As1 Ba1 O8 P1 Zr1 in Cm by MACE-MPA-0 (machine-learned potential) -> ΔHf -2.67 eV atom⁻¹
hafnium gallium oxide (Hf₂GaO) in R3m by r2SCAN+D3(BJ)-ATM -> ΔHf -1.44 eV atom⁻¹
LiAgPbSnS2Se2 in P1 by PBEsol -> ΔHf -0.52 eV atom⁻¹
barium nickel rhodium germanide (BaNiRhGe₂) in I-4m2 by r2SCAN -> ΔHf -0.61 eV atom⁻¹
titanium phosphide (TiP₄) in C2/m by LDA -> ΔHf -0.49 eV atom⁻¹
Mg₆InAl intermetallic in P4/mmm by mBEEF -> ΔHf -0.05 eV atom⁻¹
Ag3 P1 S2 Te2 in C2 by r2SCAN -> ΔHf -0.13 eV atom⁻¹
palladium indium antimonide (Pd₆InSb) in P-6m2 by PET-OMat-S (machine-learned potential) -> ΔHf -0.43 eV atom⁻¹